DFT results

Task: estimate the PBE0-D3(BJ) on r2SCAN+rVV10 geometries result for the reaction Si-O + H2O → Si-OH + H-O of one molecule with one Si-O bond in reduced-density amorphous SiO2 (single 1.63 Å bond picked for low TS energy, attacked Si 4-fold coordinated by O, leaving O 2-fold coordinated by Si, bond angle at that O 125°) (remark: barely checked against measurements; the glass is a bond-switching model; probably about 0.2 eV too low, to judge by coupled cluster on molecules).
Answer: saddle-point energy (isolated molecule + pristine glass taken as zero) 0.49 eV and Ea (from the molecule's lowest state next to the bond) 0.96 eV